formula, case, functional, remark, ⁷¹Ga quadrupolar coupling constant C_Q [MHz], EFG tensor asymmetry
amorphous InGaZnO4 (cooled at 270 K/ps), "Ga atom (neighbours O at 1.85, 1.89, 1.95 and 2.03 Å; H at 1.74 Å; nearest metal Ga at 2.88 Å; 1.74 Å from the defect) at an O vacancy holding two H (charge 0; as two H on metals; the missing O was bonded to 2 In and 2 Ga; nearest metals Ga at 1.8 Å, In at 2.1 Å, Ga at 2.4 Å, In at 2.5 Å and In at 3.6 Å)", r2SCAN meta-GGA, such values missed their lab check; a learned potential made the glass, -5.7, 0.81